Calculated properties

When the (11-20) face of hexagonal YCuSi in P-6m2 (slab thickness = 12.2 Å) is calculated with TM, the work function Φ is 3.96 eV. We ran DFT (LDA) on the (10-10) face of hexagonal Y<sub>3</sub>Rh<sub>2</sub>NiIn<sub>3</sub> in P-62m (slab thickness = 6.4 Å) and found that its work function Φ is 3.08 eV. We ran DFT-PBEsol on a (110) surface slab of nickel selenide (ca. 9 Å thick) and found that its work function Φ is 4.76 eV. When the (11-20) face of rhombohedral MgYPt<sub>4</sub>Al<sub>2</sub> in R-3m (slab thickness = 4.3 Å) is calculated with r²SCAN+D3(BJ)-ATM, the work function Φ is 4.25 eV.